formula & symmetry & functional & remark & result \\
\hline
GeMgV & P4/nmm, no. 129 & SevenNet-l3i5 (machine-learned potential) & - & second-order elastic constant C11 87.26 GPa; second-order elastic constant C12 87.77 GPa; second-order elastic constant C13 60.32 GPa; second-order elastic constant C33 147.8 GPa; second-order elastic constant C44 16.88 GPa \\
InPdRhY & F-43m, no. 216 & PET-OMat-S (machine-learned potential) & - & second-order elastic constant C11 110.7 GPa; second-order elastic constant C12 111.5 GPa; second-order elastic constant C44 41.53 GPa \\
CaSe₃TeZn₃ & R3m, no. 160 & HSE06 hybrid DFT & doubtful: the cell is unstable against strain in DFT & second-order elastic constant C11 70.10 GPa; second-order elastic constant C12 36.74 GPa; second-order elastic constant C13 29.73 GPa; second-order elastic constant C33 95.11 GPa; second-order elastic constant C44 -21.94 GPa \\
K2CdGeTe4 & I-4 & DFT-LDA & doubtful: the cell is unstable against strain in DFT & second-order elastic constant C11 43.96 GPa; second-order elastic constant C12 19.07 GPa; second-order elastic constant C13 14.87 GPa; second-order elastic constant C33 19.12 GPa; second-order elastic constant C44 7.06 GPa \\
Ba₂H₄Pd & I4/mmm, no. 139 & MACE-MPA-0 (machine-learned potential) & - & second-order elastic constant C11 66.49 GPa; second-order elastic constant C12 14.50 GPa; second-order elastic constant C13 23.34 GPa; second-order elastic constant C33 40.90 GPa; second-order elastic constant C44 -4.78 GPa \\
KN3 & P4/mmm & PET-MAD-S 1.6 (machine-learned potential) & - & second-order elastic constant C11 38.06 GPa; second-order elastic constant C12 7.07 GPa; second-order elastic constant C13 11.96 GPa; second-order elastic constant C33 93.81 GPa; second-order elastic constant C44 0.16 GPa \\
Au₂CdNb & P4/mmm, no. 123 & SevenNet-0 (machine-learned potential) & - & second-order elastic constant C11 104.4 GPa; second-order elastic constant C12 108.5 GPa; second-order elastic constant C13 116.4 GPa; second-order elastic constant C33 166.9 GPa; second-order elastic constant C44 26.84 GPa \\
InB3N2As2 & P3m1 & PET-MAD-S 1.6 (machine-learned potential) & - & second-order elastic constant C11 -128.6 GPa; second-order elastic constant C12 476.6 GPa; second-order elastic constant C13 51.87 GPa; second-order elastic constant C33 403.5 GPa; second-order elastic constant C44 34.71 GPa \\
silver aluminium telluride & R-3m, no. 166 & PET-OMat-S+D3(BJ) (machine-learned potential) & - & second-order elastic constant C11 66.60 GPa; second-order elastic constant C12 22.18 GPa; second-order elastic constant C13 25.81 GPa; second-order elastic constant C33 177.3 GPa; second-order elastic constant C44 -0.72 GPa \\
full-Heusler HfPd₂Sn & - & SevenNet-l3i5 (machine-learned potential) & - & second-order elastic constant C11 135.5 GPa; second-order elastic constant C12 142.6 GPa; second-order elastic constant C44 52.37 GPa \\
Cl₅K₂Sc & P4/mmm, no. 123 & PET-OMat-S (machine-learned potential) & - & second-order elastic constant C11 22.51 GPa; second-order elastic constant C12 2.91 GPa; second-order elastic constant C13 3.59 GPa; second-order elastic constant C33 54.96 GPa; second-order elastic constant C44 -3.32 GPa \\
Hg₂Mg₃O₅ & I4/mmm, no. 139 & DFT (PBEsol) & doubtful: the cell is unstable against strain in DFT & second-order elastic constant C11 236.9 GPa; second-order elastic constant C12 103.9 GPa; second-order elastic constant C13 67.66 GPa; second-order elastic constant C33 121.5 GPa; second-order elastic constant C44 -32.82 GPa \\
AuLaS₂ & R-3m, no. 166 & PET-MAD-S 1.6 (machine-learned potential) & - & second-order elastic constant C11 71.01 GPa; second-order elastic constant C12 30.79 GPa; second-order elastic constant C13 44.52 GPa; second-order elastic constant C33 132.5 GPa; second-order elastic constant C44 -6.72 GPa \\
Al₃Ga₂Sc & P-4m2, no. 115 & SevenNet-0 (machine-learned potential) & doubtful: the cell is unstable against strain in DFT & second-order elastic constant C11 89.48 GPa; second-order elastic constant C12 62.03 GPa; second-order elastic constant C13 48.00 GPa; second-order elastic constant C33 106.3 GPa; second-order elastic constant C44 -17.19 GPa \\
CHfSiSn & R3m, no. 160 & DFT (PBEsol) & doubtful: the cell is unstable against strain in DFT & second-order elastic constant C11 145.7 GPa; second-order elastic constant C12 82.33 GPa; second-order elastic constant C13 49.41 GPa; second-order elastic constant C33 285.0 GPa; second-order elastic constant C44 -241.6 GPa \\
Al₂NiRh & Fm-3m, no. 225 & PET-OMAD-S (machine-learned potential) & - & second-order elastic constant C11 164.8 GPa; second-order elastic constant C12 181.2 GPa; second-order elastic constant C44 109.1 GPa \\
VNb & P4/nmm & MACE-MPA-0 (machine-learned potential) & - & second-order elastic constant C11 231.9 GPa; second-order elastic constant C12 135.2 GPa; second-order elastic constant C13 112.9 GPa; second-order elastic constant C33 237.9 GPa; second-order elastic constant C44 -5.99 GPa \\
BaIn₂La & P4/mmm, no. 123 & PET-OMAD-S (machine-learned potential) & - & second-order elastic constant C11 31.71 GPa; second-order elastic constant C12 41.96 GPa; second-order elastic constant C13 28.05 GPa; second-order elastic constant C33 40.82 GPa; second-order elastic constant C44 23.42 GPa \\
Al₂Ga₂N₅Y & R3m, no. 160 & DFT (PBEsol) & doubtful: the cell is unstable against strain in DFT & second-order elastic constant C11 199.0 GPa; second-order elastic constant C12 200.2 GPa; second-order elastic constant C13 80.72 GPa; second-order elastic constant C33 372.1 GPa; second-order elastic constant C44 -504.9 GPa \\
CuGdO₂ & P6₃/mmc, no. 194 & rigid-ion Morse (force field) & doubtful: it relaxed to a cell whose proportions differ from the given one's by over 8% & second-order elastic constant C11 123.8 GPa; second-order elastic constant C12 43.68 GPa; second-order elastic constant C13 53.91 GPa; second-order elastic constant C33 331.1 GPa; second-order elastic constant C44 -2.00 GPa \\
O₈Sb₂Sr₃ & R-3m, no. 166 & HISS+SOC & doubtful: the cell is unstable against strain in DFT & second-order elastic constant C11 117.1 GPa; second-order elastic constant C12 47.54 GPa; second-order elastic constant C13 68.17 GPa; second-order elastic constant C33 231.6 GPa; second-order elastic constant C44 -24.43 GPa \\
CaMg2Al2 & I4/mmm & HSE06 hybrid DFT & doubtful: the cell is unstable against strain in DFT & second-order elastic constant C11 28.71 GPa; second-order elastic constant C12 69.44 GPa; second-order elastic constant C13 22.12 GPa; second-order elastic constant C33 113.4 GPa; second-order elastic constant C44 39.39 GPa \\
Ba₂RuS₆Sr & R-3, no. 148 & r2SCAN meta-GGA & not the ground state; doubtful & second-order elastic constant C11 72.75 GPa; second-order elastic constant C12 47.10 GPa; second-order elastic constant C13 36.23 GPa; second-order elastic constant C33 55.00 GPa; second-order elastic constant C44 11.04 GPa \\
O₈Si₃Sn & P-4, no. 81 & DFT (PBEsol) & doubtful: the cell is unstable against strain in DFT & second-order elastic constant C11 61.73 GPa; second-order elastic constant C12 -20.24 GPa; second-order elastic constant C13 17.76 GPa; second-order elastic constant C33 70.47 GPa; second-order elastic constant C44 -47.71 GPa \\
F₃KLi₂ & I4/mmm, no. 139 & DFT (PBEsol) & doubtful: the cell is unstable against strain in DFT & second-order elastic constant C11 56.83 GPa; second-order elastic constant C12 101.5 GPa; second-order elastic constant C13 15.22 GPa; second-order elastic constant C33 90.59 GPa; second-order elastic constant C44 17.76 GPa \\
GaRu₂W & Fm-3m, no. 225 & DFT (PBEsol) & doubtful: the cell is unstable against strain in DFT & second-order elastic constant C11 261.5 GPa; second-order elastic constant C12 291.5 GPa; second-order elastic constant C44 108.2 GPa \\
MgCrO2 & P4/mmm & HSE06 hybrid DFT & not the ground state; doubtful: it relaxed to a cell whose proportions differ from the given one's by over 8% & second-order elastic constant C11 252.4 GPa; second-order elastic constant C12 95.86 GPa; second-order elastic constant C13 87.53 GPa; second-order elastic constant C33 484.9 GPa; second-order elastic constant C44 110.6 GPa; largest local spin magnetic moment μ_spin 3.338 Bohr magnetons \\
BeCd₄S₄Se & R3m, no. 160 & PET-OMat-S (machine-learned potential) & - & second-order elastic constant C11 57.15 GPa; second-order elastic constant C12 56.11 GPa; second-order elastic constant C13 39.55 GPa; second-order elastic constant C33 108.4 GPa; second-order elastic constant C44 15.50 GPa \\
Ag₂Li₂SeTe & P-6m2, no. 187 & DFT (PBEsol) & doubtful: the cell is unstable against strain in DFT & second-order elastic constant C11 66.97 GPa; second-order elastic constant C12 104.5 GPa; second-order elastic constant C13 28.91 GPa; second-order elastic constant C33 36.78 GPa; second-order elastic constant C44 4.75 GPa \\
Br₂Cs₂F₄Ge & I4/mmm, no. 139 & SevenNet-0 (machine-learned potential) & - & second-order elastic constant C11 23.87 GPa; second-order elastic constant C12 8.47 GPa; second-order elastic constant C13 8.18 GPa; second-order elastic constant C33 14.08 GPa; second-order elastic constant C44 -1.53 GPa; max. Γ phonon freq. (computed cell) 540.6 cm-1 \\
AgIrS₂ & R-3m, no. 166 & MACE-MPA-0+D3(BJ) (machine-learned potential) & - & second-order elastic constant C11 133.6 GPa; second-order elastic constant C12 75.50 GPa; second-order elastic constant C13 60.13 GPa; second-order elastic constant C33 81.69 GPa; second-order elastic constant C44 -24.05 GPa \\
AgAl₂Pd & Fm-3m, no. 225 & SevenNet-l3i5 (machine-learned potential) & - & second-order elastic constant C11 126.5 GPa; second-order elastic constant C12 134.3 GPa; second-order elastic constant C44 30.52 GPa \\